First-principles data

We ran PBEsol+D3 on an ultrathin sheet of CuB₂C₈N₈ (C2/m, #12) (2-layer slab) and found that its largest atomic spin magnetic moment is 0.655 Bohr magnetons.

When a neutral Pt-on-Cu antisite defect (PtCu) (next to 7 Cu and 5 Pt) in Pt₃NiCu₄ (Amm2, #38) (supercell of 32 atoms) is calculated with PBEsol, the mean density of states in a window of roughly ±0.4 eV centred on EF is 0.998 states/eV per atom, the spin polarization near EF is -6.46 %, the net spin magnetisation per cell is 0.886 Bohr magnetons and the largest atomic spin magnetic moment is 0.220 Bohr magnetons.

We ran r2SCAN on ordered W₀.₆₈₇₅Mo₀.₃₁₂₅ (Pm, #6) and found that its mean density of states in a window of roughly ±0.4 eV centred on EF is 0.477 states/eV per atom.

We ran rigid-ion Morse (force field) on Sr2Al2O5 (Ima2) and found that its bulk modulus B0 is 133 GPa.